At the r2SCAN+rVV10 level, AgCuIn8Ni2 in P422 shows a D(E) averaged from about 0.4 eV below to about 0.4 eV above EF of 0.411 states/eV per atom.

At the r2SCAN+SOC level, Cd at the Al position in AlMo3PtTi3 in R3 (1 in 4) shows a D(E) averaged from about 0.4 eV below to about 0.4 eV above EF of 0.846 states/eV per atom.

According to PBEsol, In substituting for Pd (6-fold site) in Pd7ZnAs2Te2 in C2/m (1 in 28) has a D(E) averaged from about 0.4 eV below to about 0.4 eV above EF of 0.428 states/eV per atom.

At the LDA level, anticotunnite Mg2Si shows a D(E) averaged from about 0.4 eV below to about 0.4 eV above EF of 0.212 states/eV per atom.